Calculations on an O atom (bonded to 2 In and 2 Zn at 1.94 to 2.36 Å) in amorphous In-Zn oxide (In:Zn = 1:1) (defect-free, quenched sample 4) with r2SCAN (remark: such values missed their lab check; a learned potential made the glass) yield a quadrupole coupling C_Q of ¹⁷O of -1.64 MHz and a field-gradient asymmetry η of 0.89. Calculations on a C atom (in CH3; bonded to 3 H, and to Al of the surface; one of 2 alike) of reacted AlMe3 (split into CH3Al (on O) and 2 × CH3 (on Al)) on pristine (0001) facet of α-phase Al2O3 (coverage = 0.73/nm2) with HSE06 ΔSCF on r2SCAN+rVV10 geometries (remark: its lab check passed, but had no case like this; other products may be lower) yield a core-level C 1s binding energy (from the vacuum level of the adsorbate-free surface, calibrated to one measured line) of 287.65 eV. Calculations on an O atom (in Cl3H2HfO3Zr; bonded to Zr and Hf) of the adsorbed product of the step Hf-O-H* + ZrCl4 → Hf-O-ZrCl3* + HCl (earlier: HfCl4 binds at O-H and loses Cl as HCl, then H2O replaces the grafted group's Cl with OH, releasing HCl (three times)) on OH-terminated α-cristobalite SiO2(101) bearing 4.9 single Si–OH groups per square nanometer (coverage = 0.61/nm2) with r2SCAN ΔSCF on r2SCAN+rVV10 geometries (remark: not checked against measurements; the product may have lower forms) yield a core-level O 1s binding-energy shift (relative to O bonded to 2 H in gaseous H2O) of -3.47 eV, an initial-state part of the O 1s shift (relative to O bonded to 2 H in gaseous H2O) of 0.25 eV and a final-state (screening) part of the O 1s shift (relative to O bonded to 2 H in gaseous H2O) of -3.72 eV. With RPBE-D3//r2SCAN+rVV10, we obtain for acetic acid adsorbed on Si0.5Ge0.5(100)-(2×1), with one Cl on each dimer atom (coverage 0.82 per nm², intact) (remark: not checked against measurements; one random arrangement of the alloy) an adsorption energy (negative if bound) of -0.27 eV.